- Laves phase U2Fe3Ge: r²SCAN width of the hyperbolic region 0.00 eV, average interband dielectric loss factor ε″ over the 800–2500 nm band 51
- tetragonal Ta2Nb2Ru intermetallic (space group I4/mmm): r²SCAN width of the hyperbolic region 0.00 eV, average interband dielectric loss factor ε″ over the 800–2500 nm band 52
- Ca2PtGa3 (space group P63/mmc): r²SCAN width of the hyperbolic region 0.00 eV, average interband dielectric loss factor ε″ over the 800–2500 nm band 27
- PuNi3-type GdFe3 (space group R-3m): r²SCAN width of the hyperbolic region 0.00 eV, average interband dielectric loss factor ε″ over the 800–2500 nm band 38
- orthorhombic yttrium rhodium germanide (Y3Rh2Ge7) (space group Cmmm): r²SCAN width of the hyperbolic region 0.00 eV, average interband dielectric loss factor ε″ over the 800–2500 nm band 35
- Y2IrAu3Al4 (space group P-4m2): r²SCAN width of the hyperbolic region 0.00 eV, average interband dielectric loss factor ε″ over the 800–2500 nm band 37
- Ti4ZnAlO2 (space group P-6m2): r²SCAN width of the hyperbolic region 0.00 eV, average interband dielectric loss factor ε″ over the 800–2500 nm band 38
- tetragonal Mg5RhPd4 intermetallic (space group P4/mmm): r²SCAN width of the hyperbolic region 0.00 eV, average interband dielectric loss factor ε″ over the 800–2500 nm band 30